Computed values

Calculations on Sc5Ni2RhIn2 (space group P4/mbm) with r²SCAN yield a Fermi-level DOS projected onto Sc 3d orbitals (per eV per Sc atom) of 0.71, a Fermi-level DOS projected onto Ni 3d orbitals (per eV per Ni atom) of 0.21, a Fermi-level DOS projected onto Rh 4d orbitals (per eV per Rh atom) of 0.50, a Fermi-level DOS projected onto In 5s orbitals (per eV per In atom) of 0.046 and a Fermi-level DOS projected onto In 5p orbitals (per eV per In atom) of 0.28.